Calculated properties

Formula & Space group & Case & Method & Remark & Result \\
\hline
Al7 Nb6 & R$\bar{3}$m, #166 & Hg on the Al site (6-fold site), 1 in 28 & BEEF-vdW & - & density of states within about 0.4 eV of the Fermi level 0.589 states/eV per atom \\
In3GaNAs3 & P1 & - & AM05 & - & density of states within about 0.4 eV of the Fermi level 0.100 states/eV per atom \\
Al6 Co1 Cu2 Ni3 & Amm2, #38 & neutral Al-on-Ni antisite (site 1 of 3), 24-atom cell & DFT (r2SCAN) & - & density of states within about 0.4 eV of the Fermi level 0.260 states/eV per atom; spin polarisation near the Fermi level -9.13 %; net spin moment of the cell 1.496 μB; largest spin moment on one atom 0.908 μB \\
D022 TaPd3 & I4/mmm & Nb substituting for Ta, 1 in 9 & hybrid DFT (HSE06) & - & density of states within about 0.4 eV of the Fermi level 0.286 states/eV per atom \\
Al3 Co4 Ta1 & I4/mmm, #139 & Ga on the Al site (site 2 of 2), 1 in 12 & r2SCAN+rVV10 & - & density of states within about 0.4 eV of the Fermi level 0.335 states/eV per atom; spin polarisation near the Fermi level 39.81 %; net spin moment of the cell 9.292 μB; largest spin moment on one atom 0.773 μB \\
Al4 Ca1 Ir1 Si2 & P4/mmm, #123 & Ni on the Si site, 1 in 8 & DFT (PBEsol) & - & density of states within about 0.4 eV of the Fermi level 0.284 states/eV per atom \\
TiRh5Zn2 & I4/mmm & neutral Rh vacancy (next to 8 Rh and 4 Ti), 32-atom cell & hybrid DFT (HSE06) & - & density of states within about 0.4 eV of the Fermi level 0.467 states/eV per atom \\
Co4 Fe6 Ni1 Pt1 & P4mm, #99 & Ir on the Co site (site 1 of 4), 12.5% Ir & DFT (r2SCAN) & - & density of states within about 0.4 eV of the Fermi level 0.608 states/eV per atom; spin polarisation near the Fermi level -58.27 %; net spin moment of the cell 53.07 μB; largest spin moment on one atom 3.284 μB \\
O6 Sc1 Sr2 Ti1 & C2/m, #12 & neutral O self-interstitial, 30-atom cell & DFT (PBEsol) & - & density of states within about 0.4 eV of the Fermi level 0.447 states/eV per atom; net spin moment of the cell 0.000 μB; largest spin moment on one atom 0.000 μB \\
As4 S3 Si1 Y8 & R$\bar{3}$m, #166 & neutral interstitial Ne, 32-atom cell & SCAN+rVV10 & - & density of states within about 0.4 eV of the Fermi level 0.215 states/eV per atom \\
ordered GaAs$_{0.375}$Sb$_{0.625}$ & Pm, #6 & neutral Sb vacancy (site 1 of 5), 32-atom cell & DFT (r2SCAN) & doubtful: a label or description may not fit the structure that was computed & density of states within about 0.4 eV of the Fermi level 0.213 states/eV per atom \\
Ni2 Si3 V1 & P$\bar{4}$m2, #115 & Mo on the vanadium site, 1 in 4 & hybrid DFT (HSE06) & - & density of states within about 0.4 eV of the Fermi level 0.400 states/eV per atom \\